Relaxed structures from a DFT study of these cases:
- bulk wurtzite ZnO; stress-free
- bulk rock-salt TaC; stress-free
- a shorted capacitor of wurtzite ZnO (0001) between C-ended TaC(111) electrodes; 8 cation planes thick, rock-salt TaC strained to fit the film, abrupt single-domain model

They can include metastable forms, forms that only their symmetry keeps from distorting, and reference structures, such as a clean host or a free molecule. Many lattices were held, and may come from another functional. Learned potentials proposed many of the starting structures, and made any amorphous part.

A periodic stack of film and electrode (4 C, 8 O, 3 Ta and 8 Zn atoms), relaxed in r2SCAN+rVV10 with its third lattice vector free:
23
Lattice="3.2273 0 0 -1.6136 2.7949 0 -0.0301 1.8449 29.8602" pbc="T T T"
O 1.614 2.809 1.926
Zn 1.613 0.947 2.615
O 1.632 0.93 4.557
Zn 1.633 2.793 5.231
O 1.634 2.788 7.18
Zn 1.634 0.924 7.846
O 1.631 0.933 9.797
Zn 1.632 2.797 10.46
O 1.625 2.789 12.41
Zn 1.626 0.926 13.072
O -0.009 3.706 15.022
Zn 1.605 2.774 15.684
O 1.596 2.762 17.631
Zn -0.017 3.692 18.335
C -0.046 3.723 20.365
Ta -0.043 1.857 21.293
C 1.562 2.798 22.748
Ta -0.061 3.728 23.981
C -0.047 1.862 25.249
Ta 1.569 2.798 26.502
C -0.044 3.728 27.714
O -0.051 3.721 29.212
Zn 3.175 1.858 29.846
